Simulation summary

DFT-PBEsol gives Ga₃CoSc₄ [Pmm2] a DOS within ~0.2 eV of E_F of 0.779 states/eV per atom.

DFT-r2SCAN gives PdO2F [C2221] (-3% biaxial strain in the (010) plane) a DOS within ~0.2 eV of E_F of 0.453 states/eV per atom, an energy relative to the unstrained structure of 10.93 meV per atom and an average in-plane stress (σ_xx + σ_yy)/2 (tensile > 0) of -5.439 GPa.

DFT-PBEsol predicts that Ni₃Fe₇ [C2/m] (uniaxial strain ε = -1% along [001]) has a DOS within ~0.2 eV of E_F of 1.246 states/eV per atom, a spin polarisation in the vicinity of the Fermi level of -2.19 %, a highest spin moment of any atom of 2.299 μ_B, an energy relative to the unstrained structure of 0.469 meV per atom and a tension-positive uniaxial stress of -1.268 GPa.

DFT-r2SCAN gives CoIrTi₄ [P4/mmm] (+3.6% shear deformation between [100] and [001]) a DOS within ~0.2 eV of E_F of 0.548 states/eV per atom and a spin polarisation in the vicinity of the Fermi level of 4.15 %.

DFT-r2SCAN gives AgTlVF6 [F-43m] (remark: doubtful: the average over energy may be far from the value at the Fermi level itself, and can even change the other way) a DOS within ~0.2 eV of E_F of 0.918 states/eV per atom.

SOGGA11 predicts that RuNdCa₂O₆ [Fm-3m] (remark: doubtful) has a DOS within ~0.2 eV of E_F of 0.815 states/eV per atom, a spin polarisation in the vicinity of the Fermi level of 48.32 % and a highest spin moment of any atom of 2.074 μ_B.

optB88-vdW gives RuV₇ [I4/mmm] a DOS within ~0.2 eV of E_F of 1.108 states/eV per atom.

DFT-HSE06 gives Ni₅RhWTa [Amm2] a DOS within ~0.2 eV of E_F of 0.316 states/eV per atom.

r2SCAN+rVV10 gives TaTi2SiC4 [P3m1] (-1.5% biaxial strain in the (10-10) plane) a DOS within ~0.2 eV of E_F of 0.257 states/eV per atom, an energy relative to the unstrained structure of 5.939 meV per atom and an average in-plane stress (σ_xx + σ_yy)/2 (tensile > 0) of -5.072 GPa.

DFT-HSE06 gives AlTi₂C MAX phase (-3% uniaxial deformation along [1-100], cell otherwise fixed) a DOS within ~0.2 eV of E_F of 0.242 states/eV per atom, an energy relative to the unstrained structure of 14.34 meV per atom and a tension-positive uniaxial stress of -11.30 GPa.

r2SCAN+rVV10 predicts that TaW4Co4 [I4/mmm] (on the lattice of TaW4Mo4) has a DOS within ~0.2 eV of E_F of 0.809 states/eV per atom, a spin polarisation in the vicinity of the Fermi level of 3.04 % and a highest spin moment of any atom of 1.958 μ_B.

r2SCAN+SOC gives RuTa₂Ge₂ [P4/mbm] (at the lattice parameters of Hf₂RuGe₂) a DOS within ~0.2 eV of E_F of 0.367 states/eV per atom.

WC predicts that LuRh2Ni [P4/mmm] (on the lattice of LuPt2Ni) has a DOS within ~0.2 eV of E_F of 1.306 states/eV per atom, a ⟨v_F⟩ of 2.938 10⁵ m/s and a highest spin moment of any atom of 0.000 μ_B.

DFT-PBEsol predicts that AlB2-type ZrB2 [P6/mmm] (-3% uniaxial strain along [1-100]) has a DOS within ~0.2 eV of E_F of 0.098 states/eV per atom, an energy relative to the unstrained structure of 16.41 meV per atom and a tension-positive uniaxial stress of -17.82 GPa.

r2SCAN+rVV10 gives ZnScMg [P4/nmm] a DOS within ~0.2 eV of E_F of 0.707 states/eV per atom.

vdW-DF2 gives Ni₅Pd [C2/m] a DOS within ~0.2 eV of E_F of 1.589 states/eV per atom, a spin polarisation in the vicinity of the Fermi level of -78.80 % and a highest spin moment of any atom of 0.641 μ_B.